DFT results

We ran r2SCAN+rVV10 on TiO2-PbO-WO3 glass (molar ratio 84:8:8) (remark: a learned potential made the glass; this method failed its lab check; its conductivities tend to be low) and found that its 100 K thermal conductivity by the Allen-Feldman (AF) method is 0.442 W m-1 K-1, its 150 K thermal conductivity by the Allen-Feldman (AF) method is 0.646 W m-1 K-1, its 200 K thermal conductivity by the Allen-Feldman (AF) method is 0.796 W m-1 K-1, its 250 K thermal conductivity by the Allen-Feldman (AF) method is 0.904 W m-1 K-1, its 400 K thermal conductivity by the Allen-Feldman (AF) method is 1.08 W m-1 K-1 and its 500 K thermal conductivity by the Allen-Feldman (AF) method is 1.14 W m-1 K-1.
We ran r2SCAN+rVV10 on amorphous Hf21.5Si13.3Al4.3O30.4N30.4 (remark: a learned potential made the glass; this method failed its lab check; its conductivities tend to be low) and found that its 100 K thermal conductivity by the Allen-Feldman (AF) method is 0.320 W m-1 K-1, its 150 K thermal conductivity by the Allen-Feldman (AF) method is 0.451 W m-1 K-1, its 200 K thermal conductivity by the Allen-Feldman (AF) method is 0.557 W m-1 K-1, its 250 K thermal conductivity by the Allen-Feldman (AF) method is 0.639 W m-1 K-1, its 400 K thermal conductivity by the Allen-Feldman (AF) method is 0.787 W m-1 K-1 and its 500 K thermal conductivity by the Allen-Feldman (AF) method is 0.837 W m-1 K-1.
We ran r2SCAN+rVV10 on Te55Se40Ge5 glass (remark: a learned potential made the glass; this method failed its lab check; its conductivities tend to be low) and found that its 600 K thermal conductivity by the Allen-Feldman (AF) method is 0.133 W m-1 K-1.
We ran r2SCAN+rVV10 on HfO2-SiO2-Y2O3 glass (molar ratio 64.8:25.3:9.9) (remark: a learned potential made the glass; this method failed its lab check; its conductivities tend to be low) and found that its 100 K thermal conductivity by the Allen-Feldman (AF) method is 0.365 W m-1 K-1, its 150 K thermal conductivity by the Allen-Feldman (AF) method is 0.501 W m-1 K-1, its 200 K thermal conductivity by the Allen-Feldman (AF) method is 0.601 W m-1 K-1, its 250 K thermal conductivity by the Allen-Feldman (AF) method is 0.674 W m-1 K-1, its 400 K thermal conductivity by the Allen-Feldman (AF) method is 0.794 W m-1 K-1 and its 500 K thermal conductivity by the Allen-Feldman (AF) method is 0.832 W m-1 K-1.
When amorphous Si95Y5 oxynitride with 70% N is calculated with r2SCAN+rVV10 (remark: a learned potential made the glass; this method failed its lab check; its conductivities tend to be low), the 600 K thermal conductivity by the Allen-Feldman (AF) method is 1.51 W m-1 K-1.
We ran r2SCAN+rVV10 on Nb2O5-Ta2O5-TiO2-TeO2 glass (molar ratio 24.8:17:22.7:35.5) (remark: a learned potential made the glass; this method failed its lab check; its conductivities tend to be low) and found that its 600 K thermal conductivity by the Allen-Feldman (AF) method is 0.784 W m-1 K-1.
When HfO2-Ta2O5-Al2O3-ZrO2 glass (molar ratio 79.8:6.7:5.6:7.9) is calculated with r2SCAN+rVV10 (remark: a learned potential made the glass; this method failed its lab check; its conductivities tend to be low), the 600 K thermal conductivity by the Allen-Feldman (AF) method is 0.986 W m-1 K-1.
We ran r2SCAN+rVV10 on Si0.89Zr0.11O1.45N0.36 glass (remark: a learned potential made the glass; this method failed its lab check; its conductivities tend to be low) and found that its 100 K thermal conductivity by the Allen-Feldman (AF) method is 0.415 W m-1 K-1, its 150 K thermal conductivity by the Allen-Feldman (AF) method is 0.593 W m-1 K-1, its 200 K thermal conductivity by the Allen-Feldman (AF) method is 0.721 W m-1 K-1, its 250 K thermal conductivity by the Allen-Feldman (AF) method is 0.816 W m-1 K-1, its 400 K thermal conductivity by the Allen-Feldman (AF) method is 0.988 W m-1 K-1 and its 500 K thermal conductivity by the Allen-Feldman (AF) method is 1.05 W m-1 K-1.
When AlO0.77N0.49 glass is calculated with r2SCAN+rVV10 (remark: a learned potential made the glass; this method failed its lab check; its conductivities tend to be low), the 100 K thermal conductivity by the Allen-Feldman (AF) method is 0.567 W m-1 K-1, the 150 K thermal conductivity by the Allen-Feldman (AF) method is 0.918 W m-1 K-1, the 200 K thermal conductivity by the Allen-Feldman (AF) method is 1.19 W m-1 K-1, the 250 K thermal conductivity by the Allen-Feldman (AF) method is 1.38 W m-1 K-1, the 400 K thermal conductivity by the Allen-Feldman (AF) method is 1.72 W m-1 K-1 and the 500 K thermal conductivity by the Allen-Feldman (AF) method is 1.82 W m-1 K-1.
We ran r2SCAN+rVV10 on Si0.66Ca0.34O0.63N0.69 glass (remark: a learned potential made the glass; this method failed its lab check; its conductivities tend to be low) and found that its 100 K thermal conductivity by the Allen-Feldman (AF) method is 0.445 W m-1 K-1, its 150 K thermal conductivity by the Allen-Feldman (AF) method is 0.644 W m-1 K-1, its 200 K thermal conductivity by the Allen-Feldman (AF) method is 0.783 W m-1 K-1, its 250 K thermal conductivity by the Allen-Feldman (AF) method is 0.881 W m-1 K-1, its 400 K thermal conductivity by the Allen-Feldman (AF) method is 1.05 W m-1 K-1 and its 500 K thermal conductivity by the Allen-Feldman (AF) method is 1.11 W m-1 K-1.
When B34C12Si54 glass (density 2.315 g/cm³) is calculated with r2SCAN+rVV10 (remark: a learned potential made the glass; this method failed its lab check; its conductivities tend to be low), the 100 K thermal conductivity by the Allen-Feldman (AF) method is 0.422 W m-1 K-1, the 150 K thermal conductivity by the Allen-Feldman (AF) method is 0.594 W m-1 K-1, the 200 K thermal conductivity by the Allen-Feldman (AF) method is 0.699 W m-1 K-1, the 250 K thermal conductivity by the Allen-Feldman (AF) method is 0.765 W m-1 K-1, the 400 K thermal conductivity by the Allen-Feldman (AF) method is 0.858 W m-1 K-1 and the 500 K thermal conductivity by the Allen-Feldman (AF) method is 0.884 W m-1 K-1.
We ran r2SCAN+rVV10 on amorphous Si55N28C12H5 at 2.424 g/cm³ (remark: a learned potential made the glass; this method failed its lab check; its conductivities tend to be low) and found that its 600 K thermal conductivity by the Allen-Feldman (AF) method is 1.03 W m-1 K-1.
We ran r2SCAN+rVV10 on B0.59H0.41 glass (density 1.820 g/cm³) (remark: a learned potential made the glass; the glass is under strong stress; this method failed its lab check; its conductivities tend to be low) and found that its 100 K thermal conductivity by the Allen-Feldman (AF) method is 0.315 W m-1 K-1, its 150 K thermal conductivity by the Allen-Feldman (AF) method is 0.442 W m-1 K-1, its 200 K thermal conductivity by the Allen-Feldman (AF) method is 0.558 W m-1 K-1, its 250 K thermal conductivity by the Allen-Feldman (AF) method is 0.668 W m-1 K-1, its 400 K thermal conductivity by the Allen-Feldman (AF) method is 0.919 W m-1 K-1 and its 500 K thermal conductivity by the Allen-Feldman (AF) method is 1.02 W m-1 K-1.
When SiO2-ZrO2-B2O3 glass (molar ratio 62.6:25.7:11.7) is calculated with r2SCAN+rVV10 (remark: a learned potential made the glass; this method failed its lab check; its conductivities tend to be low), the 100 K thermal conductivity by the Allen-Feldman (AF) method is 0.376 W m-1 K-1, the 150 K thermal conductivity by the Allen-Feldman (AF) method is 0.495 W m-1 K-1, the 200 K thermal conductivity by the Allen-Feldman (AF) method is 0.576 W m-1 K-1, the 250 K thermal conductivity by the Allen-Feldman (AF) method is 0.634 W m-1 K-1, the 400 K thermal conductivity by the Allen-Feldman (AF) method is 0.741 W m-1 K-1 and the 500 K thermal conductivity by the Allen-Feldman (AF) method is 0.782 W m-1 K-1.
When HfO2-Al2O3 glass (molar ratio 71.8:28.2) is calculated with r2SCAN+rVV10 (remark: a learned potential made the glass; this method failed its lab check; its conductivities tend to be low), the 600 K thermal conductivity by the Allen-Feldman (AF) method is 1.11 W m-1 K-1.
When Al0.51Mg0.29Y0.2O1.14N0.14 glass is calculated with r2SCAN+rVV10 (remark: a learned potential made the glass; this method failed its lab check; its conductivities tend to be low), the 100 K thermal conductivity by the Allen-Feldman (AF) method is 0.496 W m-1 K-1, the 150 K thermal conductivity by the Allen-Feldman (AF) method is 0.751 W m-1 K-1, the 200 K thermal conductivity by the Allen-Feldman (AF) method is 0.937 W m-1 K-1, the 250 K thermal conductivity by the Allen-Feldman (AF) method is 1.07 W m-1 K-1, the 400 K thermal conductivity by the Allen-Feldman (AF) method is 1.28 W m-1 K-1 and the 500 K thermal conductivity by the Allen-Feldman (AF) method is 1.35 W m-1 K-1.